DFT results

substrate-free 1L 2H-WS2 with one Ni adatom by HSE06 (remark: such sites, shapes and spins missed their lab check) -> height of nickel above the surface atomic plane of the 2D layer (charge state 0) 0.97 Å, net atomic charge of Ni from Bader analysis, charge state 0 0.29 e